[PBE0-D3(BJ) on r2SCAN+rVV10 geometries] GeSe₂ in the amorphous state, reaction Se-Se + H2S → Se-SH + H-Se of one molecule with one Se-Se bond, at one 2.34 Å bond picked for a low transition state and for a low product, with the attacked Se bonded to 1 Se and 1 Ge, and the leaving Se to 1 Se and 1 Ge at an angle of 101° to the bond (remark: a learned potential made the glass): calculated Γ-point band gap of the cell before the molecule is introduced = 2.58 eV, calculated cell bandgap at the Γ point with the molecule adjacent, prior to reaction = 2.59 eV, calculated Γ–Γ gap of the periodic cell in the product configuration = 2.62 eV
[PBE0-D3(BJ) on r2SCAN+rVV10 geometries] HfSiO₄ in the amorphous state, reaction Hf-O + HBr → Hf-Br + H-O of one molecule with one Hf-O bond, at one 2.01 Å bond picked for a low transition state, with the attacked Hf bonded to 6 O, and the leaving O to 1 Si and 1 Hf at an angle of 103° to the bond (remark: a learned potential made the glass; the molecule falls apart with no barrier; the attacked bond doesn't fully break): calculated Γ–Γ gap of the periodic cell in the product configuration = 6.33 eV
[PBE0-D3(BJ) on r2SCAN+rVV10 geometries] Zn₂SiO₄ in the amorphous state, reaction Si-O + HCl → Si-Cl + H-O of one molecule with one Si-O bond, at one 1.66 Å bond picked for a low transition state and for a low product, with the attacked Si bonded to 4 O, and the leaving O to 1 Si and 2 Zn at angles of 125° and 130° to the bond (remark: a learned potential made the glass; the molecule splits at another bond first): calculated Γ–Γ gap of the periodic cell in the product configuration = 4.77 eV
[PBE0-D3(BJ) on r2SCAN+rVV10 geometries] amorphous GeO2, reaction Ge-O + HBr → Ge-Br + H-O of one molecule with one Ge-O bond, at one 1.74 Å bond picked for a low transition state, with the attacked Ge bonded to 4 O, and the leaving O to 2 Ge at an angle of 131° to the bond (remark: a learned potential made the glass; the attacked bond doesn't fully break; a higher saddle may lie on the way): calculated E_g(Γ) at the transition state = 4.11 eV